Relaxed structures from a DFT study of Mn substituting for Si at the coincidence interface of C54 TiSi2(001) with Ta-terminated WC-type TaN(0001)

They can include metastable forms and reference structures, such as a clean host or a free molecule. Learned potentials proposed many of the starting structures, and made any amorphous part.

A slab (MnN57Si83Ta76Ti42), relaxed in r2SCAN with the first 59 atoms held:
259
Lattice="11.873 4.1324 0 2.3153 12.3972 0 0 0 34.83" pbc="T T F"
N 11.844 4.145 13.745
N 8.96 4.377 13.738
N 6.085 4.59 13.733
N 10.556 6.762 13.746
N 7.686 6.989 13.722
N 4.837 7.207 13.717
N 1.982 7.398 13.747
N 12.201 9.172 13.735
N 6.466 9.595 13.705
N 3.54 9.807 13.711
N 9.671 14.342 13.713
N 4.454 2.196 13.775
N 1.575 2.393 13.783
N 3.201 4.788 13.755
N 9.325 9.377 13.777
N 10.945 11.767 13.788
N 8.063 11.978 13.762
N 5.159 12.203 13.761
N 12.563 14.166 13.763
Ta 7.452 3.585 15.12
Ta 4.952 8.907 15.101
Ta 4.6 3.892 15.247
Ta 1.677 4.059 15.21
Ta 11.893 5.793 15.221
Ta 8.993 6.063 15.205
Ta 6.201 6.26 15.228
Ta 3.402 6.442 15.21
Ta 10.73 8.451 15.205
Ta 7.803 8.623 15.22
Ta 2.095 9.028 15.248
Ta 12.369 10.837 15.216
Ta 6.556 11.261 15.179
Ta 3.634 11.432 15.209
Ta 11.091 13.462 15.218
Ta 8.157 13.649 15.183
Ta 2.965 1.464 15.34
Ta 9.436 11.041 15.331
Ta 12.641 15.888 15.252
Si 10.111 5.504 17.448
Si 2.297 7.098 17.423
Si 11.968 9.564 17.449
Si 7.32 9.838 17.435
Si 5.025 10.939 17.399
Si 9.688 13.972 17.405
Si 5.088 2.686 17.46
Si 5.08 5.472 17.479
Si 7.348 7.04 17.46
Si 12.4 7.008 17.458
Ti 7.539 4.386 17.619
Ti 4.884 8.118 17.614
Si 2.646 9.87 17.597
Si 12.076 15.005 17.581
Ti 2.792 4.176 17.679
Ti 9.619 8.371 17.657
Ti 11.904 12.332 17.666
Ti 2.766 12.532 17.655
Ti 7.364 12.45 17.655
Si 2.771 1.491 17.88
Si 9.625 11.016 17.877
Mn 3.568 9.822 4.305
Ta 2.972 1.479 6.51
Ta 7.477 3.64 6.498
Ta 4.586 3.868 6.502
Ta 1.712 4.089 6.509
Ta 11.969 5.826 6.507
Ta 9.093 6.026 6.503
Ta 6.213 6.249 6.501
Ta 3.324 6.49 6.489
Ta 10.701 8.428 6.504
Ta 7.826 8.64 6.501
Ta 4.95 8.855 6.508
Ta 2.045 9.074 6.51
Ta 12.307 10.819 6.506
Ta 9.424 11.038 6.508
Ta 6.536 11.249 6.49
Ta 3.674 11.49 6.514
Ta 11.043 13.424 6.507
Ta 8.163 13.643 6.503
Ta 12.683 15.811 6.49
N 4.471 2.196 7.979
N 1.593 2.416 7.983
N 11.842 4.161 7.984
N 8.972 4.365 7.969
N 6.089 4.583 7.972
N 3.208 4.806 7.973
N 10.586 6.762 7.979
N 7.708 6.975 7.974
N 4.825 7.184 7.977
N 1.937 7.403 7.981
N 12.198 9.154 7.981
N 9.32 9.371 7.979
N 6.45 9.591 7.978
N 3.556 9.807 7.976
N 10.929 11.762 7.981
N 8.05 11.98 7.973
N 5.18 12.209 7.985
N 12.538 14.158 7.982
N 9.666 14.37 7.976
Ta 2.972 1.47 9.412
Ta 7.469 3.64 9.395
Ta 4.587 3.86 9.402
Ta 1.707 4.078 9.407
Ta 11.965 5.82 9.408
Ta 9.085 6.035 9.398
Ta 6.205 6.251 9.396
Ta 3.323 6.469 9.398
Ta 10.7 8.429 9.405
Ta 7.822 8.646 9.399
Ta 4.939 8.864 9.392
Ta 2.057 9.08 9.401
Ta 12.315 10.82 9.407
Ta 9.434 11.039 9.408
Ta 6.555 11.258 9.4
Ta 3.672 11.476 9.402
Ta 11.049 13.429 9.405
Ta 8.166 13.648 9.402
Ta 12.664 15.823 9.401
N 4.823 7.194 10.845
N 6.443 9.592 10.847
N 3.554 9.808 10.849
N 4.466 2.192 10.866
N 1.59 2.41 10.87
N 11.846 4.152 10.86
N 8.969 4.367 10.851
N 6.085 4.583 10.851
N 3.205 4.8 10.859
N 10.582 6.763 10.859
N 7.704 6.979 10.852
N 1.944 7.412 10.858
N 12.2 9.154 10.862
N 9.322 9.376 10.861
N 10.934 11.761 10.865
N 8.056 11.98 10.86
N 5.171 12.205 10.863
N 12.551 14.155 10.859
N 9.667 14.368 10.854
Ta 2.965 1.468 12.334
Ta 7.467 3.639 12.29
Ta 4.583 3.856 12.313
Ta 1.705 4.076 12.316
Ta 11.957 5.82 12.316
Ta 9.082 6.037 12.302
Ta 6.201 6.252 12.294
Ta 3.327 6.465 12.303
Ta 10.699 8.433 12.312
Ta 7.825 8.653 12.299
Ta 4.942 8.866 12.279
Ta 2.059 9.081 12.307
Ta 12.321 10.821 12.314
Ta 9.442 11.039 12.331
Ta 6.557 11.261 12.302
Ta 3.67 11.477 12.304
Ta 11.054 13.424 12.311
Ta 8.168 13.643 12.307
Ta 12.662 15.82 12.31
Ti 3.791 6.25 19.623
Ti 8.613 6.257 19.618
Si 8.685 3.513 19.703
Si 6.184 4.849 19.687
Si 10.97 4.839 19.723
Si 1.404 4.871 19.694
Si 11 7.623 19.68
Si 6.228 7.659 19.699
Si 3.725 8.989 19.709
Ti 6.154 10.377 19.698
Si 13.293 11.803 19.723
Ti 8.564 14.52 19.711
Ti 1.46 2.143 19.803
Si 3.916 3.477 19.781
Si 8.487 9.025 19.774
Ti 10.945 10.354 19.797
Si 3.854 11.778 19.794
Si 8.53 11.792 19.83
Si 6.19 13.105 19.834
Si 10.864 13.121 19.801
Ti 13.298 14.518 19.778
Si 3.782 4.88 21.841
Si 8.552 4.878 21.828
Ti 6.195 6.247 21.84
Si 3.843 7.63 21.837
Si 8.609 7.624 21.84
Si 1.449 0.723 21.9
Ti 3.852 2.128 21.92
Si 1.505 3.542 21.9
Si 6.273 3.528 21.857
Ti 1.431 6.249 21.858
Ti 10.971 6.251 21.87
Si 6.121 8.973 21.857
Si 10.897 8.956 21.892
Ti 3.795 10.364 21.884
Ti 8.546 10.372 21.915
Si 6.199 11.741 21.904
Si 10.946 11.776 21.89
Si 13.274 13.119 21.884
Si 8.52 13.152 21.905
Ti 10.922 14.543 21.877
Si 13.325 15.907 21.89
Si 0.309 1.432 24.025
Si 2.603 2.8 24.034
Si 7.371 2.795 24.003
Ti 5.017 4.186 23.973
Ti 9.775 4.196 23.991
Si 2.661 5.568 24.004
Si 7.424 5.565 23.978
Si 4.968 6.931 23.97
Si 9.723 6.93 23.996
Ti 2.628 8.321 24.011
Ti 7.375 8.315 23.983
Ti 12.128 8.309 24.01
Si 5.029 9.728 24.021
Si 9.785 9.687 24.019
Si 2.583 11.077 24.018
Si 7.337 11.07 24.023
Si 12.096 11.057 23.979
Ti 9.742 12.449 24.012
Ti 4.981 12.455 24.009
Si 7.385 13.829 24.02
Si 12.143 13.847 23.98
Si 5.063 2.8 26.099
Si 9.806 5.55 26.134
Si 5.011 5.571 26.099
Si 2.556 6.926 26.128
Si 7.333 6.927 26.111
Si 12.125 6.938 26.134
Ti 4.975 8.284 26.148
Si 7.328 9.726 26.122
Si 12.112 9.723 26.117
Si 9.699 11.049 26.138
Si 4.93 11.078 26.146
Ti 12.117 12.446 26.097
Si 9.799 13.819 26.148
Si 12.113 15.18 26.115
Si 2.696 1.407 26.181
Ti 2.64 4.183 26.201
Ti 7.408 4.188 26.168
Ti 9.715 8.312 26.193
Si 2.683 9.731 26.185
Ti 2.624 12.454 26.197
Ti 7.377 12.466 26.177
Ti 1.465 2.163 28.244
Si 3.995 3.261 28.212
Si 8.735 3.454 28.221
Si 1.253 4.925 28.236
Si 6.015 4.916 28.226
Ti 3.745 6.201 28.221
Ti 8.567 6.261 28.216
Si 6.257 7.539 28.25
Si 11.053 7.566 28.24
Ti 6.048 10.378 28.239
Ti 8.607 14.525 28.238
Si 10.86 4.91 28.257
Si 1.447 7.672 28.263
Si 3.718 8.983 28.321
Si 8.329 9.113 28.259
Ti 10.898 10.366 28.276
Si 8.692 11.784 28.254
Si 5.953 13.037 28.289
Si 10.993 13.104 28.283
Ti 13.302 14.506 28.268

A slab (MnN57Si83Ta76Ti42, net moment 1.6 μB), relaxed in r2SCAN with the first 59 atoms held:
259
Lattice="11.873 4.1324 0 2.3153 12.3972 0 0 0 34.83" pbc="T T F"
N 11.844 4.145 13.745
N 8.96 4.377 13.738
N 6.085 4.59 13.733
N 10.556 6.762 13.746
N 7.686 6.989 13.722
N 4.837 7.207 13.717
N 1.982 7.398 13.747
N 12.201 9.172 13.735
N 6.466 9.595 13.705
N 3.54 9.807 13.711
N 9.671 14.342 13.713
N 4.454 2.196 13.775
N 1.575 2.393 13.783
N 3.201 4.788 13.755
N 9.325 9.377 13.777
N 10.945 11.767 13.788
N 8.063 11.978 13.762
N 5.159 12.203 13.761
N 12.563 14.166 13.763
Ta 7.452 3.585 15.12
Ta 4.952 8.907 15.101
Ta 4.6 3.892 15.247
Ta 1.677 4.059 15.21
Ta 11.893 5.793 15.221
Ta 8.993 6.063 15.205
Ta 6.201 6.26 15.228
Ta 3.402 6.442 15.21
Ta 10.73 8.451 15.205
Ta 7.803 8.623 15.22
Ta 2.095 9.028 15.248
Ta 12.369 10.837 15.216
Ta 6.556 11.261 15.179
Ta 3.634 11.432 15.209
Ta 11.091 13.462 15.218
Ta 8.157 13.649 15.183
Ta 2.965 1.464 15.34
Ta 9.436 11.041 15.331
Ta 12.641 15.888 15.252
Si 10.111 5.504 17.448
Si 2.297 7.098 17.423
Si 11.968 9.564 17.449
Si 7.32 9.838 17.435
Si 5.025 10.939 17.399
Si 9.688 13.972 17.405
Si 5.088 2.686 17.46
Si 5.08 5.472 17.479
Si 7.348 7.04 17.46
Si 12.4 7.008 17.458
Ti 7.539 4.386 17.619
Ti 4.884 8.118 17.614
Si 2.646 9.87 17.597
Si 12.076 15.005 17.581
Ti 2.792 4.176 17.679
Ti 9.619 8.371 17.657
Ti 11.904 12.332 17.666
Ti 2.766 12.532 17.655
Ti 7.364 12.45 17.655
Si 2.771 1.491 17.88
Si 9.625 11.016 17.877
Ta 2.973 1.469 6.51
Ta 7.47 3.642 6.503
Ta 4.588 3.86 6.506
Ta 1.707 4.078 6.509
Ta 11.966 5.819 6.509
Ta 9.086 6.036 6.503
Ta 6.204 6.253 6.5
Ta 3.323 6.47 6.504
Ta 10.701 8.429 6.508
Ta 7.821 8.647 6.503
Ta 4.939 8.864 6.5
Ta 2.058 9.081 6.504
Ta 12.316 10.82 6.508
Ta 9.436 11.039 6.509
Ta 6.555 11.258 6.505
Ta 3.674 11.475 6.505
Ta 11.05 13.43 6.507
Ta 8.169 13.648 6.508
Ta 12.666 15.823 6.505
N 4.471 2.192 7.983
N 1.591 2.411 7.985
N 11.849 4.152 7.981
N 8.969 4.368 7.977
N 6.086 4.585 7.976
N 3.206 4.802 7.981
N 10.585 6.762 7.981
N 7.704 6.979 7.975
N 4.822 7.195 7.973
N 1.941 7.413 7.979
N 12.2 9.153 7.983
N 9.32 9.373 7.98
N 6.439 9.59 7.975
N 3.556 9.807 7.976
N 10.934 11.763 7.983
N 8.055 11.981 7.981
N 5.172 12.2 7.981
N 12.549 14.155 7.979
N 9.668 14.371 7.98
Ta 2.971 1.469 9.411
Ta 7.468 3.642 9.397
Ta 4.586 3.859 9.404
Ta 1.707 4.077 9.408
Ta 11.964 5.819 9.407
Ta 9.084 6.036 9.399
Ta 6.204 6.253 9.394
Ta 3.322 6.469 9.399
Ta 10.7 8.429 9.405
Ta 7.821 8.647 9.398
Ta 4.939 8.864 9.391
Ta 2.058 9.08 9.4
Ta 12.316 10.82 9.406
Ta 9.436 11.039 9.409
Ta 6.554 11.258 9.401
Ta 3.672 11.475 9.401
Ta 11.05 13.429 9.404
Ta 8.168 13.647 9.404
Ta 12.665 15.823 9.402
N 4.823 7.195 10.845
N 6.442 9.592 10.846
N 3.554 9.808 10.849
N 4.466 2.191 10.867
N 1.59 2.409 10.869
N 11.846 4.152 10.86
N 8.968 4.368 10.852
N 6.084 4.584 10.852
N 3.205 4.799 10.859
N 10.582 6.762 10.859
N 7.703 6.98 10.851
N 1.944 7.413 10.858
N 12.2 9.154 10.862
N 9.322 9.376 10.861
N 10.935 11.761 10.864
N 8.057 11.98 10.861
N 5.171 12.204 10.863
N 12.551 14.155 10.859
N 9.668 14.368 10.854
Ta 2.965 1.468 12.334
Ta 7.467 3.639 12.29
Ta 4.583 3.855 12.313
Ta 1.704 4.075 12.317
Ta 11.957 5.819 12.316
Ta 9.082 6.037 12.303
Ta 6.2 6.252 12.294
Ta 3.327 6.465 12.303
Ta 10.699 8.433 12.312
Ta 7.825 8.654 12.299
Ta 4.942 8.866 12.28
Ta 2.059 9.081 12.307
Ta 12.321 10.821 12.314
Ta 9.443 11.039 12.332
Ta 6.557 11.261 12.303
Ta 3.67 11.477 12.304
Ta 11.054 13.424 12.311
Ta 8.168 13.643 12.307
Ta 12.662 15.821 12.311
Ti 3.79 6.247 19.617
Ti 8.613 6.256 19.62
Si 8.684 3.511 19.709
Si 6.184 4.845 19.683
Si 10.969 4.837 19.723
Si 1.403 4.873 19.696
Si 10.998 7.623 19.681
Si 6.227 7.656 19.69
Si 3.726 8.989 19.704
Ti 6.153 10.38 19.698
Si 13.293 11.803 19.724
Ti 8.563 14.518 19.709
Ti 1.458 2.142 19.806
Si 3.915 3.473 19.778
Si 8.491 9.025 19.773
Ti 10.945 10.355 19.799
Si 3.853 11.785 19.799
Si 8.53 11.792 19.829
Si 6.189 13.104 19.834
Si 10.862 13.12 19.806
Ti 13.3 14.52 19.779
Si 3.785 4.879 21.832
Si 8.553 4.874 21.833
Ti 6.203 6.242 21.828
Si 3.844 7.622 21.817
Si 8.613 7.624 21.838
Si 6.131 8.968 21.844
Si 1.437 0.725 21.914
Ti 3.846 2.127 21.92
Si 1.499 3.544 21.904
Si 6.268 3.528 21.854
Ti 10.973 6.246 21.868
Ti 1.428 6.253 21.865
Si 10.9 8.952 21.893
Ti 3.787 10.362 21.879
Ti 8.541 10.376 21.912
Si 6.195 11.742 21.908
Si 10.947 11.773 21.898
Si 13.265 13.123 21.882
Si 8.513 13.153 21.904
Ti 10.919 14.54 21.888
Si 13.32 15.911 21.898
Si 4.975 6.921 23.937
Si 2.591 2.798 24.025
Si 7.364 2.814 23.999
Ti 5.008 4.181 23.973
Ti 9.77 4.191 24.006
Si 2.657 5.552 23.989
Si 7.423 5.573 23.989
Si 9.73 6.918 23.985
Ti 2.634 8.308 23.977
Ti 7.381 8.312 23.984
Ti 12.124 8.311 24.03
Si 5.029 9.706 23.968
Si 9.793 9.7 23.999
Si 2.573 11.066 24.024
Si 7.334 11.054 24.035
Si 12.094 11.062 24.015
Ti 4.979 12.452 24.022
Ti 9.731 12.455 24.008
Si 7.378 13.829 24.017
Si 12.145 13.828 23.998
Si 0.3 1.455 24.06
Si 4.999 2.804 26.113
Si 5.01 5.591 26.081
Si 2.61 6.917 26.095
Si 7.317 6.934 26.124
Ti 5.007 8.309 26.075
Ti 9.738 8.314 26.118
Si 2.676 9.669 26.128
Si 5.001 11.024 26.124
Si 9.719 11.047 26.12
Si 9.752 13.851 26.122
Si 12.088 15.172 26.118
Si 2.648 1.438 26.151
Ti 2.621 4.19 26.191
Ti 7.396 4.182 26.18
Si 9.765 5.591 26.159
Si 12.059 6.974 26.219
Si 7.446 9.673 26.172
Si 12.128 9.699 26.171
Ti 2.591 12.421 26.229
Ti 7.352 12.451 26.178
Ti 12.12 12.46 26.172
Si 3.948 3.426 28.232
Si 6.007 4.918 28.199
Ti 3.777 6.204 28.235
Si 1.575 7.553 28.215
Si 3.969 11.621 28.245
Si 8.655 11.711 28.221
Si 10.795 13.245 28.248
Ti 8.53 14.528 28.236
Ti 13.358 14.493 28.215
Ti 1.437 2.087 28.269
Si 8.822 3.448 28.261
Si 1.169 4.785 28.306
Si 10.814 5.094 28.317
Ti 8.413 6.163 28.265
Si 6.153 7.682 28.254
Si 3.841 8.918 28.27
Si 8.615 8.922 28.339
Ti 6.241 10.361 28.273
Ti 10.945 10.502 28.282
Si 6.032 13.172 28.274
Mn 10.846 7.637 28.51

A slab (MnN57Si83Ta76Ti42, net moment 1.5 μB), relaxed in r2SCAN with the first 59 atoms held:
259
Lattice="11.873 4.1324 0 2.3153 12.3972 0 0 0 34.83" pbc="T T F"
N 11.844 4.145 13.745
N 8.96 4.377 13.738
N 6.085 4.59 13.733
N 10.556 6.762 13.746
N 7.686 6.989 13.722
N 4.837 7.207 13.717
N 1.982 7.398 13.747
N 12.201 9.172 13.735
N 6.466 9.595 13.705
N 3.54 9.807 13.711
N 9.671 14.342 13.713
N 4.454 2.196 13.775
N 1.575 2.393 13.783
N 3.201 4.788 13.755
N 9.325 9.377 13.777
N 10.945 11.767 13.788
N 8.063 11.978 13.762
N 5.159 12.203 13.761
N 12.563 14.166 13.763
Ta 7.452 3.585 15.12
Ta 4.952 8.907 15.101
Ta 4.6 3.892 15.247
Ta 1.677 4.059 15.21
Ta 11.893 5.793 15.221
Ta 8.993 6.063 15.205
Ta 6.201 6.26 15.228
Ta 3.402 6.442 15.21
Ta 10.73 8.451 15.205
Ta 7.803 8.623 15.22
Ta 2.095 9.028 15.248
Ta 12.369 10.837 15.216
Ta 6.556 11.261 15.179
Ta 3.634 11.432 15.209
Ta 11.091 13.462 15.218
Ta 8.157 13.649 15.183
Ta 2.965 1.464 15.34
Ta 9.436 11.041 15.331
Ta 12.641 15.888 15.252
Si 10.111 5.504 17.448
Si 2.297 7.098 17.423
Si 11.968 9.564 17.449
Si 7.32 9.838 17.435
Si 5.025 10.939 17.399
Si 9.688 13.972 17.405
Si 5.088 2.686 17.46
Si 5.08 5.472 17.479
Si 7.348 7.04 17.46
Si 12.4 7.008 17.458
Ti 7.539 4.386 17.619
Ti 4.884 8.118 17.614
Si 2.646 9.87 17.597
Si 12.076 15.005 17.581
Ti 2.792 4.176 17.679
Ti 9.619 8.371 17.657
Ti 11.904 12.332 17.666
Ti 2.766 12.532 17.655
Ti 7.364 12.45 17.655
Si 2.771 1.491 17.88
Si 9.625 11.016 17.877
Ta 2.973 1.469 6.51
Ta 7.47 3.642 6.503
Ta 4.588 3.86 6.506
Ta 1.707 4.078 6.509
Ta 11.966 5.819 6.509
Ta 9.086 6.036 6.503
Ta 6.204 6.253 6.5
Ta 3.323 6.47 6.504
Ta 10.701 8.429 6.508
Ta 7.821 8.647 6.503
Ta 4.939 8.864 6.5
Ta 2.058 9.081 6.504
Ta 12.316 10.82 6.508
Ta 9.436 11.039 6.509
Ta 6.555 11.258 6.505
Ta 3.674 11.475 6.505
Ta 11.05 13.43 6.507
Ta 8.169 13.648 6.508
Ta 12.666 15.823 6.505
N 4.471 2.192 7.983
N 1.591 2.411 7.985
N 11.849 4.152 7.981
N 8.969 4.368 7.977
N 6.087 4.585 7.976
N 3.206 4.802 7.981
N 10.585 6.762 7.981
N 7.704 6.979 7.975
N 4.822 7.195 7.973
N 1.941 7.413 7.979
N 12.2 9.153 7.983
N 9.32 9.373 7.98
N 6.439 9.59 7.975
N 3.556 9.807 7.976
N 10.934 11.763 7.983
N 8.055 11.981 7.981
N 5.172 12.2 7.981
N 12.549 14.155 7.979
N 9.668 14.371 7.98
Ta 2.971 1.469 9.411
Ta 7.468 3.642 9.397
Ta 4.586 3.858 9.404
Ta 1.707 4.077 9.408
Ta 11.964 5.819 9.407
Ta 9.084 6.036 9.399
Ta 6.204 6.253 9.394
Ta 3.322 6.469 9.399
Ta 10.7 8.429 9.405
Ta 7.821 8.647 9.398
Ta 4.939 8.864 9.391
Ta 2.058 9.08 9.4
Ta 12.316 10.82 9.406
Ta 9.436 11.039 9.409
Ta 6.554 11.258 9.401
Ta 3.672 11.475 9.401
Ta 11.05 13.429 9.404
Ta 8.168 13.647 9.404
Ta 12.665 15.823 9.402
N 4.823 7.195 10.845
N 6.442 9.592 10.846
N 3.554 9.808 10.849
N 4.466 2.191 10.867
N 1.59 2.409 10.869
N 11.846 4.152 10.86
N 8.969 4.368 10.852
N 6.084 4.584 10.852
N 3.205 4.799 10.859
N 10.582 6.762 10.859
N 7.703 6.98 10.851
N 1.944 7.412 10.858
N 12.2 9.154 10.862
N 9.322 9.376 10.861
N 10.935 11.761 10.864
N 8.057 11.98 10.861
N 5.171 12.204 10.863
N 12.551 14.155 10.859
N 9.668 14.368 10.854
Ta 2.965 1.468 12.334
Ta 7.467 3.639 12.29
Ta 4.583 3.855 12.313
Ta 1.704 4.075 12.317
Ta 11.957 5.819 12.316
Ta 9.082 6.037 12.303
Ta 6.2 6.252 12.294
Ta 3.327 6.465 12.303
Ta 10.699 8.433 12.312
Ta 7.825 8.654 12.299
Ta 4.942 8.866 12.28
Ta 2.059 9.081 12.307
Ta 12.321 10.821 12.314
Ta 9.443 11.039 12.332
Ta 6.557 11.261 12.303
Ta 3.67 11.477 12.304
Ta 11.054 13.424 12.311
Ta 8.168 13.643 12.307
Ta 12.662 15.821 12.311
Ti 3.794 6.251 19.623
Ti 8.615 6.258 19.618
Si 8.681 3.51 19.703
Si 6.187 4.85 19.684
Si 10.97 4.832 19.72
Si 1.406 4.874 19.696
Si 10.999 7.625 19.673
Si 6.23 7.664 19.699
Si 3.723 8.987 19.712
Ti 6.152 10.377 19.702
Si 13.295 11.803 19.726
Ti 8.561 14.518 19.708
Ti 1.458 2.141 19.803
Si 3.913 3.475 19.779
Si 8.487 9.027 19.774
Ti 10.947 10.355 19.795
Si 3.85 11.773 19.798
Si 8.53 11.789 19.831
Si 6.187 13.101 19.834
Si 10.86 13.119 19.799
Ti 13.296 14.515 19.778
Si 6.267 3.529 21.844
Si 3.787 4.881 21.837
Si 8.556 4.875 21.819
Ti 6.193 6.25 21.835
Si 3.848 7.627 21.842
Si 8.608 7.629 21.838
Si 1.453 0.718 21.899
Ti 3.853 2.125 21.917
Si 1.503 3.543 21.895
Ti 1.428 6.254 21.867
Ti 10.968 6.253 21.852
Si 6.117 8.975 21.87
Si 10.898 8.957 21.888
Ti 3.798 10.356 21.893
Ti 8.539 10.376 21.919
Si 6.197 11.742 21.915
Si 10.947 11.774 21.894
Si 13.27 13.12 21.892
Si 8.514 13.152 21.903
Ti 10.927 14.535 21.875
Si 13.325 15.907 21.888
Si 7.425 5.578 23.948
Si 0.304 1.445 23.991
Si 2.606 2.801 24.02
Si 7.369 2.795 23.961
Ti 5.024 4.187 23.97
Ti 9.771 4.189 23.992
Si 2.676 5.569 23.983
Si 4.977 6.932 23.999
Si 9.734 6.92 23.989
Ti 2.632 8.314 24.005
Ti 7.386 8.32 23.99
Ti 12.135 8.324 24.008
Si 9.794 9.698 24
Si 2.575 11.057 24.001
Si 7.321 11.061 24.04
Si 12.095 11.078 24.009
Ti 4.969 12.445 24.03
Ti 9.73 12.445 24.007
Si 7.373 13.816 24.029
Si 12.14 13.833 24.015
Si 5.03 9.717 24.054
Si 5.01 2.799 26.107
Ti 7.412 4.187 26.078
Si 5.086 5.547 26.116
Si 2.622 6.906 26.114
Si 7.399 6.896 26.103
Si 12.121 6.92 26.12
Ti 9.755 8.316 26.146
Si 7.373 9.691 26.144
Si 12.155 9.715 26.127
Si 9.72 11.053 26.125
Ti 2.584 12.454 26.12
Si 9.722 13.861 26.104
Si 12.043 15.206 26.134
Si 2.659 1.438 26.176
Ti 2.651 4.199 26.164
Si 9.848 5.552 26.161
Ti 4.995 8.291 26.219
Si 2.612 9.724 26.16
Si 4.901 11.106 26.222
Ti 12.113 12.447 26.195
Ti 7.341 12.451 26.214
Si 3.954 3.429 28.223
Si 1.345 4.973 28.247
Ti 3.897 6.235 28.213
Si 6.381 7.501 28.23
Si 11.03 7.602 28.214
Ti 10.949 10.399 28.249
Si 8.684 11.682 28.243
Si 10.725 13.196 28.219
Ti 8.487 14.477 28.246
Ti 1.457 2.241 28.287
Si 8.557 3.55 28.257
Si 6.237 4.797 28.264
Si 11.007 4.787 28.337
Ti 8.641 6.229 28.265
Si 1.684 7.579 28.257
Si 8.469 9.021 28.266
Si 3.673 9.23 28.316
Ti 6.17 10.352 28.263
Si 5.874 13.06 28.316
Ti 13.138 14.425 28.267
Mn 3.688 11.772 28.52
